Computed values

Formula & Space group & System & Theory & Remark & Result \\
\hline
a-Si$_3$N$_4$ with 4.3 NH$_2$/nm² and 4.3 NH/nm² & - & reaction EtOH → OEt* + H* (by O-H scission, opening one of the surface's Si-N bonds; EtOH = ethanol), lateral cell area 1.16 nm², under 10 Pa of gas & transition-state theory on r2SCAN+rVV10 & this method missed its lab check on sticking probabilities; its edge-sharing tetrahedra may be unusually reactive; one patch of a glass that a learned potential made; the slab has a lower form & Arrhenius activation energy at 250 °C, relative to the adsorbed state 1.24 eV; log10 of the pre-exponential factor for the reaction from the adsorbed state in s⁻¹ at 250 °C 11.8; log k (base 10, k in s⁻¹) for the surface reaction from the adsorbed state at 250 °C -0.2; log10(k_−1/s⁻¹) for the reverse step at 250 °C -1.5; log10 of the site-normalised forward rate (s⁻¹) at 250 °C, reverse step neglected -4.8 \\
In-substituted Si$_3$Ge (P-4m2, 12.5% of the Ge sublattice, dopant concentration 1.5×10²¹ cm⁻³) & - & ordered alloy, periodically repeated neutral dopants, lattice constants fixed at the undoped r2SCAN values & r2SCAN meta-GGA & not checked against measurements & spin-orbit-induced change in the band-filling energy E$_v$ − E$_F$ of the undoped host at equivalent rigid-band hole doping 0.037 eV \\
gas-phase release of a singly charged fluorine cation from TaF$_2$(NH$_2$)⁺ to form TaF(NH$_2$) & - & - & ωB97M-V//ωB97X-D3(BJ) & not checked against measurements; a ground state's spin is unsure & E$_{diss}$ at 0 K 16.76 eV \\
aluminum & Fm$\bar{3}$m & (111) cleavage with Ir replacing Al atoms at the fracture plane, Ir coverage 3.63 atoms nm⁻² or 1 per 4 primitive 1×1 cells, no net cell charge, cleavage through a 2.30 Å interlayer gap & r2SCAN meta-GGA & - & energy per unit area to pull the two half-crystals rigidly apart by 2.2 Å 1.995 J m-2; ideal work of separation (rigid, fully separated) 2.221 J m-2 \\
gas-phase electron-impact dissociative ionization e + GeF$_2$(NH$_2$) → GeF$_2$⁺ + NH$_2$ + 2e & - & - & ωB97M-V//ωB97X-D3(BJ) & not checked against measurements & thermochemical reaction threshold ΔE(0 K) 12.82 eV \\
(101)-oriented α-cristobalite SiO$_2$ with 4.9 single surface silanol groups per square nanometer & - & etch step (*O)3Si(CF3) + HF(g) → (*O)3SiF + CHF3(g) (HF replacing CF3), A$_{cell}$ = 1.63 nm² & r2SCAN+rVV10 & - & Si-F distance at the transition state (a bond that the reaction forms) 1.90 Å; C-H distance at the transition state (a bond that the reaction forms) 1.62 Å; fluorine–hydrogen separation in the transition state for the bond that breaks 1.02 Å; silicon–carbon separation in the transition state for the bond that breaks 2.30 Å; lower limit of the transition-state imaginary vibrational frequency 706 1/cm \\
α-calcium fluoride & - & point defect Ni$_{Ca}$ & DD-RSH-CAM & this charge state isn't settled & minimum Ni–F interatomic distance in charge state +4 1.71 Å; displacement of Ni from the lattice site in charge state +4 0.63 Å; minimum Ni–F interatomic distance in charge state +3 1.87 Å; displacement of Ni from the lattice site in charge state +3 0.41 Å; minimum Ni–F interatomic distance in charge state +1 2.08 Å; displacement of Ni from the lattice site in charge state +1 0.00 Å \\
hydroxylated ($\bar{1}$11) surface of monoclinic HfO$_2$ with 2.3 terminal and 2.3 bridging OH groups per nm² & - & Mo atom (in C10H24MoN3; bonded to 3 N, and to 2 O of the surface) of the adsorbed product of the step O-H* + Mo(NtBu)2(NMe2)2 → O-Mo(NtBu)2(NMe2)* + HNMe2, surface concentration Γ = 0.76 nm⁻² & r2SCAN on r2SCAN+rVV10 geometries & the product may have lower forms & Bader charge on Mo in the ground state 2.34 e; Q$_{Bader}$ of Mo (final state, incl. core-hole charge) 1.98 e; change in adsorbate Bader electron population from the ground state to the core-hole state (overestimates electron transfer) 0.40 \\